rutile CrO2 (P42/mnm) by rSCAN → DOS near E_F (about ±0.2 eV) 0.171 states/eV per atom, electron spin polarization in an energy window around E_F 100 %, maximum atom-resolved spin moment 2.263 Bohr magnetons
NiBNP (P6̄m2, No. 187), +1.2% (0001) biaxial strain by rev-vdW-DF2 → DOS near E_F (about ±0.2 eV) 0.552 states/eV per atom, strain energy per atom 6.657 meV/atom, half-trace of the in-plane stress tensor (compression negative) 6.447 GPa
AuAg₂In (Fm3̄m, No. 225), external pressure of 6 GPa by DFT (PBE) → DOS near E_F (about ±0.2 eV) 0.264 states/eV per atom, mean carrier speed at the Fermi energy 13.45 10⁵ m/s
NbMoS3Se (P3m1) by GFN1-xTB (tight binding) → DOS near E_F (about ±0.2 eV) 0.753 states/eV per atom, elastic tensor component C11 117.8 GPa, elastic tensor component C12 38.92 GPa, elastic tensor component C13 12.32 GPa, elastic tensor component C33 100.5 GPa, elastic tensor component C44 -2.44 GPa